Li2Ge2S5 (#44); r²SCAN+rVV10; shear modulus: 12 GPa; Young's modulus: 33 GPa
(101) ScNi2B2C surface (#139), no spin; DFT-r2SCAN; surface energy: 2.20 J/m²
P2S3 (#14); r²SCAN+rVV10; density: 2.30 g/cm³; energy above competing phases: 30 meV/atom; cohesive energy: 3.45 eV/atom
rhenium nickel boride (ReNiB) (#62); DFT-r2SCAN; shear modulus: 136 GPa; Young's modulus: 360 GPa
barium lead vanadium oxide (BaPbV2O7) (#14), start: r²SCAN; GW (G₀W₀@r²SCAN); calculated band gap: 5.07 eV
Bi2GaAsTe6 (#148); perturbation theory (r²SCAN); electronic permittivity, as AMSET was given it: 15.8
zirconium tin oxide (ZrSn2O6) (#136); DFT-r2SCAN; bulk modulus: 209 GPa
lithium magnesium scandium oxide (LiMg6ScO8) (#225); r²SCAN+rVV10; shear modulus: 120 GPa; Young's modulus: 287 GPa
ScAsO4 (#63); DFT-r2SCAN; density: 3.99 g/cm³; energy above competing phases: 38 meV/atom; cohesive energy: 5.48 eV/atom
nickel copper phosphide (Ni3CuP8) (#12), spin-orbit: if heavy; DFT-r2SCAN; phonon-limited resistivity at 300 K along the best direction in r2SCAN, with any correction for spin-orbit coupling: 14.29 μΩ cm; ratio of the highest to the lowest resistivity by direction in r2SCAN, with any correction for spin-orbit coupling: 1.79; phonon-limited resistivity at 77 K by Ziman's formula: 1.76 μΩ cm; rise of the phonon-limited resistivity with temperature at 300 K in r2SCAN, with any correction for spin-orbit coupling: 0.412 % per K; Drude lifetime of the electrons at 300 K in r2SCAN, with any correction for spin-orbit coupling: 21.6 fs; plasma energy in r2SCAN, with any correction for spin-orbit coupling: 3.48 eV
intermetallic La2Au3In5 (#36); r²SCAN, harmonic; root-mean-square displacement of Au along one axis at 298 K by r2SCAN: 0.108 Å
ZrNbO3N (#2); DFT-r2SCAN; calculated band gap: 2.41 eV
iron chromium oxide (FeCrO3) (#161); the RPA on the spins' coupling (on r²SCAN+U's orbitals); lead of parallel spins by the RPA: -131 meV per magnetic atom
LiNiGa (P-3m1); DFT-r2SCAN; shear modulus: 50 GPa; Young's modulus: 127 GPa
Sc2InS4 (C2/m); first-order quasi-harmonic phonons in HSE06 (with r²SCAN's k-mesh correction); volume at 300 K with vibrations by HSE06: 23.87 Å³ per atom; share of the positive part of the expansion at 300 K that modes with a negative Grüneisen parameter cancel, by HSE06: 15 %
sodium calcium bromide (NaCaBr5) (#62); r²SCAN, on the structure from HSEsol; electronic permittivity in r2SCAN: 3.67
α-PbO2 (#60); DFT-r2SCAN; electron-phonon coupling λ with 0.1 electrons per atom in r2SCAN: 0.42; logarithmic mean energy of the phonons that couple with 0.1 electrons per atom in r2SCAN: 32.8 meV; superconducting temperature by anisotropic theory with 0.1 electrons per atom in r2SCAN: 1.8 K; superconducting temperature with 0.1 electrons per atom in r2SCAN: 1.7 K
sodium niobium oxide (NaNbO3) (#7); DFT-PBEsol; density: 4.58 g/cm³; energy above competing phases: -45 meV/atom [experimental value: NaNbO3 (natroniobite): density 4.4 g/cm³ (natural mineral)]
protactinium oxide (Pa2O5) (#166), temperature: 300; Boltzmann equation in r²SCAN; mean lattice thermal conductivity in r2SCAN at 300 K: 7.6 W/(m K); lattice thermal conductivity in its worst direction at 300 K by the Boltzmann equation in r2SCAN: 6.92 W/(m K); ratio of the best direction's lattice thermal conductivity to the worst's at 300 K by the Boltzmann equation in r2SCAN: 1.14; mean width of the phonons, as a share of their frequency, at 300 K by the Boltzmann equation in r2SCAN: 2.51 %; share of the lattice thermal conductivity that is tunnelling between modes at 300 K by the Boltzmann equation in r2SCAN: 7.62 %
ordered GeSe0.875S0.125 (#2); r²SCAN's bands fitted to HSE06's (with spin-orbit coupling); band gap of the bands used, in HSE06 with spin-orbit coupling: 1.39 eV
rubidium lithium copper selenide (Rb2LiCu5Se6) (#115); DFT-r2SCAN; calculated band gap: 0.00 eV
HgIn4P4S (R3m); DFT-r2SCAN; electronic permittivity by r2SCAN: 9.48
thorium ruthenium antimonide (ThRu4Sb12) (#204), temperature: 300; Boltzmann equation in r²SCAN; mean lattice thermal conductivity in r2SCAN at 300 K: 1.07 W/(m K); lattice thermal conductivity in its worst direction at 300 K by the Boltzmann equation in r2SCAN: 1.07 W/(m K); ratio of the best direction's lattice thermal conductivity to the worst's at 300 K by the Boltzmann equation in r2SCAN: 1.00; mean width of the phonons, as a share of their frequency, at 300 K by the Boltzmann equation in r2SCAN: 2.20 %; share of the lattice thermal conductivity that is tunnelling between modes at 300 K by the Boltzmann equation in r2SCAN: 18.00 %
(100) anatase-type SnO2 surface; DFT-r2SCAN; surface energy: 1.20 J/m²